At the rev-vdW-DF2 level, subsurface interstitial F under the Al-terminated θ-CuAl2(001) surface (the most weakly bound atom of an adsorbed layer of 9.6 F atoms/nm² (7 per cell), with the others left on the surface, most stable site up to 2.15 Å deep) (remark: the layer reconstructs the surface, and other reconstructions may be lower; a whole plane shifted sideways, so it may depend on the slab's size; metastable, as a structure with a displaced host atom lies lower) shows a height of F above the clean surface's top atoms of -1.62 Å, a distance from F to the nearest Al of 1.81 Å, a distance from F to the nearest other F of the layer of 2.83 Å and a Bader charge of F of -1.02 e.

At the rev-vdW-DF2 level, an interstitial F atom beneath the W(110) surface (F coverage of 1.8 atoms/nm², most favorable site 2.15 to 4.3 Å beneath the surface) shows a height of F above the clean surface's top atoms of -3.71 Å, a distance from F to the nearest W of 2.04 Å and a Bader charge of F of -0.83 e.

According to rev-vdW-DF2, the transition state for diffusion of F into the Si-terminated tetragonal MoSi2(112) surface (1.2 F atoms/nm², between its most stable site on the surface and that up to 2.15 Å deep) (remark: the saddle leads to a state with a displaced host atom) has a height of F above the clean surface's top atoms of -1.41 Å, a distance from F to the nearest Si of 1.83 Å, a distance from F to the nearest Mo of 2.23 Å and a Bader charge of F of -0.89 e.

At the rev-vdW-DF2 level, a substitutional fluorine impurity on a host site 0.8 Å below the stepped (10-15) face of ruthenium (fluorine relaxes away from the ideal site) (remark: metastable, as the impurity lies lower away from the site) shows a height of F above the clean surface's top atoms of 0.40 Å, a displacement of F from the lattice site of 2.17 Å, a distance from F to the nearest Ru of 2.10 Å, a Bader charge of F of -0.65 e and a largest displacement of a host atom of 0.09 Å.